Computed values

HSE06 on r²SCAN geometries run on low-density a-InGaZnO4 (ρ = 4.75 g/cm³), O atom (neighbours Ga at 1.80 Å (which has 4 O), In at 2.16 Å (5 O), In at 2.25 Å (4 O); 3.26 Å from the defect) at an O vacancy (charge +1; the missing O was bonded to 1 In and 2 Zn; nearest metals In at 1.9 Å, Zn at 2.4 Å, Zn at 2.7 Å, Ga at 3.2 Å and Ga at 3.4 Å) (remark: a learned potential made the glass; this form is never the stable one in HSE06) finished: local s spin magnetization inside the PAW sphere = 0.008 electrons, p-electron spin moment of the atom within its PAW sphere = 0.056 electrons